Calculated properties

compound; system; theory; remark; common logarithm of the net per-site reaction rate in s⁻¹ at 250 °C, competition from other reactions ignored; common logarithm of the net per-site reaction rate in s⁻¹ at 400 °C, competition from other reactions ignored; common logarithm of the net per-site reaction rate in s⁻¹ at 550 °C, competition from other reactions ignored
SiOCH, modeled as methylated amorphous SiO2 with 2.8 Si-CH3 and 1.4 OH per nm²; "reaction [C2H3O2]* + MoCl5 → Cl* + [C2H3O2]MoCl4 at a full inhibitor layer of acetic acid (bound by AcOH + OH* → C2H3O2* + H2O; 0.7 per nm²), A = 1.45 nm², P = 10 Pa"; transition-state theory on HSE06-D3(BJ)//r²SCAN+rVV10; "not checked against measurements; from a constrained structure, not a true saddle; one patch of a glass that a learned potential made; the slab may have a lower form; with estimated vibrations"; -7.8; -6.3; -5.3